First-principles data

With r²SCAN, we obtain for LaAl₂C₂ (P3̄m1, No. 164) a shortest Al–C distance of 2.07 Å and a shortest La–C distance of 2.85 Å.